First-principles data

Formula & System & Functional & W-Br distance (breaking bond) [angstrom] & MBO(W–Br) for the breaking bond & H-N distance (breaking bond) [angstrom] & MBO(H–N) for the breaking bond & r_W–N (forming bond) [angstrom] & Mayer bond order of the developing tungsten–nitrogen bond \\
\hline
WBr5 + N2H4 → W(NH2NH)Br4 + HBr TS (protolysis, gas phase) & doublet path & ωB97X-D3(BJ) & 2.78 & 0.52 & 1.38 & 0.27 & 2.10 & 1.35 \\